First-principles data

4H-SiC (P63mc), Pt on Si's site, 4H polytype, charge +1, spin 1/2, on the hexagonal site of Si, about Cs symmetry, nucleus: Si with 4 C at 1.86 to 1.88 Å, 3.15 Å from the atom with the most spin
functional: HSE06
spin density integrated over the atom's Voronoi cell: 0.013 electrons
integrated s spin density inside the atomic PAW sphere: -0.001 electrons
l = 1 component of the spin population in the atom's PAW sphere: -0.001 electrons
integrated d spin density inside the atomic PAW sphere: 0.007 electrons

m-ZrO2, Os_{Zr} center, charge +3, spin 1/2, about C1 symmetry, nucleus: Zr with 7 O at 2.04 to 2.30 Å, 3.48 Å from the atom with the most spin
functional: HSE06
spin density integrated over the atom's Voronoi cell: 0.005 electrons
integrated s spin density inside the atomic PAW sphere: 0.002 electrons
l = 1 component of the spin population in the atom's PAW sphere: 0.001 electrons
integrated d spin density inside the atomic PAW sphere: 0.002 electrons

monoclinic HfO2 (P21/c, No. 14), Ba_{Hf} center, charge -1, spin 1/2, about C1 symmetry, nucleus: Hf with 7 O at 2.00 to 2.75 Å, 2.75 Å from the atom with the most spin
functional: PBEsol on HSE06 geometries
remark: this charge is never the stable one
spin density integrated over the atom's Voronoi cell: -0.005 electrons